Simulation summary

Q: What does r²SCAN give for zinc blende Zn0.67Mg0.33O with Sc on 4.17% of the cation sites and compensating vacancies on 2.08% of the cation sites (stress-free, one quasi-random Zn29Mg16Sc2O48 cell) (remark: not checked against measurements)?
A: The energy referenced to the wurtzite polymorph is 43.2 meV per formula unit.